The reaction SiH2Cl* + H* → SiH2* + HCl(g) (elimination from an adsorbed fragment; the group's Cl leaves with the other site's H, and its Si atom bonds to that site) at the two atoms of one dimer (Si-SiH2Cl and Si-H) on otherwise H-covered 2×1 surface of 3C-SiC(001) (1.52 nm² cell) was studied in rev-vdW-DF2//r2SCAN+rVV10 (remark: not checked against measurements; a higher saddle may lie on the way; other bonds change too), where its E_act equals 2.53 eV and its E_a,rev (from adsorbed products) equals 0.25 eV.
Within r2SCAN+rVV10, the reaction O-H* + ScCp3 → O-Sc(C5H5)2* + CpH (first ligand exchange) on low-cristobalite SiO2(101) carrying 4.9 single (Q³) SiOH groups per 100 Å² (1.63 nm² cell) (remark: this method missed its lab check on barriers) is found to have an activation energy E_a measured from the adsorbed state of 0.30 eV, a transition-state energy relative to the separated reactants of -0.94 eV, an activation barrier for the reverse reaction, starting from the adsorbed products of 0.73 eV and an effective barrier with desorption included (largest climb from any state to a later one along the reaction path) of 0.58 eV.
Within RPBE//r2SCAN+rVV10, the reaction P (second layer) + Si (top layer) → P (top layer) + Si (second layer) (direct exchange between the top two layers; the two bonded atoms swap places directly, with no adatom or vacancy to help) on clean Si(001)-(2×1) under +1.5% biaxial strain (2.44 nm² cell) (remark: not checked against measurements; a bare dimer is flat rather than buckled in some state; a higher saddle may lie on the way; its electronic state is in doubt; on this stretched face a flat dimer may be lower) is found to have an energy barrier from a local minimum to a saddle point, largest along the path of 1.35 eV and a back-reaction barrier (largest minimum-to-saddle climb) of 1.96 eV.
The etch step (*Ge)2(*GeH)Si(OH) + HF(g) + HF(g) → (*Ge)2(*GeH)SiF + HF(g) + H2O(g) (HF replacing OH, with a second HF as the proton's relay) on OH/H-terminated Si0.5Ge0.5(100) (OH on Si and H on Ge in each dimer, alternating sides of the row) (at the Si that starts bonded to O at 1.66, Ge at 2.39, Ge at 2.39 and Ge at 2.46 Å, whose 1.66 Å bond breaks, 1.22 nm² cell) was studied in r2SCAN+rVV10 (remark: this method missed its lab check on barriers; one random arrangement of the alloy), where its E_a (from the adsorbed state) equals 1.00 eV and its effective barrier (largest energy rise from an earlier to a later state along the pathway, including desorption) equals 1.05 eV.
The reaction BCl3 → BCl2* + Cl* (dissociative adsorption) on bare α-Al2O3(0001) (1.37 nm² cell) was studied in ωB97M-V//r2SCAN+rVV10 (remark: r2SCAN+rVV10 missed its lab check on barriers), where its E_a from the adsorbed state equals 0.07 eV and its transition-state energy relative to the separated reactants equals -2.02 eV.
The ligand transfer F* + SiCl4 → Cl* + SiFCl3, which hands Cl to a top In atom (originally bonded to 6 F; already with 2 Cl in place of as many F) on (01-12) InF3 (1.17 nm² cell) was studied in r2SCAN+rVV10 (remark: this method missed its lab check on barriers; a higher saddle may lie on the way; the saddle covers only a later part of the step), where its E_a from the adsorbed state equals 1.35 eV, its transition-state energy relative to the separated reactants equals 0.87 eV and its overall activation energy with desorption included, taken as the largest climb from any state to a later one equals 1.35 eV.
Within RPBE//r2SCAN+rVV10, the reaction O-AlCl2* + H2O → O-AlCl(OH)* + HCl (co-reactant's ligand exchange; following O-H* + AlCl3 → O-AlCl2* + HCl; the grafted Al is bonded to one O and one OH of the surface) on amorphous HfO2 with 6.7 OH per nm² (1.19 nm² cell) (remark: r2SCAN+rVV10 missed its lab check on barriers; a lower path may exist; one patch of a glass that a learned potential made; the barrier may be largely the molecule's release from another site) is found to have an activation energy E_a measured from the adsorbed state of 0.61 eV, a transition-state energy relative to the separated reactants of 0.53 eV, an activation barrier for the reverse reaction, starting from the adsorbed products of 0.24 eV and an effective barrier with desorption included (largest climb from any state to a later one along the reaction path) of 0.61 eV.
The ligand transfer F* + AlCl(CH3)2 → Cl* + AlF(CH3)2, which hands Cl to a top Zr atom (originally bonded to 6 F) on β-ZrF4(-111) slab (1.80 nm² cell) was studied in RPBE//r2SCAN+rVV10 (remark: r2SCAN+rVV10 missed its lab check on barriers; a barrierless path may exist; a higher saddle may lie on the way; a lower path may exist), where its E_a from the adsorbed state equals 0.41 eV, its transition-state energy relative to the separated reactants equals 0.36 eV, its reverse activation barrier relative to the adsorbed products equals 0.30 eV and its overall activation energy with desorption included, taken as the largest climb from any state to a later one equals 0.41 eV.
Within r2SCAN+rVV10, the reaction B(C2H5)3(g) + H* → B(C2H5)2* + C2H6(g) (exchange with a surface group; the molecule's C atom bonds to the surface group's H atom, and the rest of the molecule stays on the surface) at a surface N adatom on InN(0001) 2×2 (N adatoms, H-covered) (1.30 nm² cell) (remark: not checked against measurements) is found to have an E_a from the adsorbed state of 1.87 eV, a transition-state energy relative to the separated reactants of 0.39 eV and an E_a,rev (from adsorbed products) of 2.20 eV.
The reaction Ge-H* + SiH(NMe2)3 → Ge-NMe2* + SiH2(NMe2)2 (ligand's swap with surface hydrogen) on 2×1-reconstructed Ge(100) with each dimer atom terminated by one H (1.28 nm² cell) was studied in rev-vdW-DF2//r2SCAN+rVV10 (remark: not checked against measurements; a lower path may exist), where its E_a from the adsorbed state equals 1.32 eV, its transition-state energy relative to the separated reactants equals 0.80 eV, its E_a,rev (from adsorbed products) equals 0.71 eV and its overall reaction barrier, maximum energy rise from any state to a subsequent state, including product desorption equals 1.32 eV.
The reaction As(CH3)3(g) → As(CH3)2* + CH3* (dissociative adsorption; As(CH3)2 goes to the P atom and CH3 to the In atom) at the two atoms of one dimer (bare In and bare P) on clean InP(001)-(2×4) mixed-dimer reconstruction (2.77 nm² cell) was studied in RPBE//r2SCAN+rVV10 (remark: r2SCAN+rVV10 missed its lab check on barriers), where its activation energy E_a measured from the adsorbed state equals 2.14 eV, its transition-state energy relative to the separated reactants equals 1.79 eV and its reverse barrier equals 1.93 eV.
The reaction As (adatom) + P (top layer) → As (top layer) + P (adatom) (an adatom's exchange into the top layer) on adsorbate-free GaP(110) (1.25 nm² cell) was studied in rev-vdW-DF2//r2SCAN+rVV10 (remark: not checked against measurements), where its E_act equals 0.87 eV and its reverse barrier equals 0.57 eV.